When La6CuIn2 [P-62m] is calculated with r²SCAN, the E_f is -0.34 eV per atom. When AgAu5Al2 [Immm] is calculated with r²SCAN, the E_f is -0.17 eV per atom. We ran r²SCAN on SrAg3Rh4O12 [Im-3] and found that its E_f is -0.94 eV per atom. We ran r²SCAN on HfGa7 [Fm-3m] and found that its E_f is -0.07 eV per atom.